DFT results

We ran r2SCAN on Ge5 Sn3 in P-43m, #215 (remark: without LO-TO splitting) and found that its maximum zone-center phonon frequency (no LO-TO splitting) is 251 1/cm.
When C4 Hf4 Nb1 in I4/m, #87 (-3% biaxial strain parallel to (001)) is calculated with r2SCAN, the lattice strain Δd/d0 of the (001) planes is 2.135 %.
When Ba1 O6 Ta4 in P4/mmm, #123 is calculated with WC, the electronic density of states near the Fermi level (within about 0.4 eV) is 0.208 states/eV per atom.
We ran r2SCAN on Ir2 Ti3 V3 in R32, #155 and found that its electronic density of states near the Fermi level (within about 0.2 eV) is 0.829 states/eV per atom.